Simulation summary

Compound  Symmetry  Functional  Remark  Result
La2ScSnN  P4/mmm  DFT-r2SCAN  doubtful: the average over energy may be far from the value at the Fermi level itself, and can even change the other way  near-Fermi-level density of states (DOS, window half-width ≈ 0.2 eV) 0.865 states/eV per atom
Sr2Zn3Al  Cm  DFT (LDA)  -  near-Fermi-level density of states (DOS, window half-width ≈ 0.2 eV) 0.586 states/eV per atom; direction-averaged Drude plasma frequency 3.581 eV; bulk resistivity × MFP, directional mean 20.67 10⁻¹⁶ Ω m²
ScHfRhZn  P4mm  LDA (VWN)  doubtful  near-Fermi-level density of states (DOS, window half-width ≈ 0.2 eV) 0.848 states/eV per atom; ⟨vF⟩ 2.888 10⁵ m/s
Mg2ZrAu4Ge  P4/mmm  DFT-r2SCAN  -  near-Fermi-level density of states (DOS, window half-width ≈ 0.2 eV) 0.368 states/eV per atom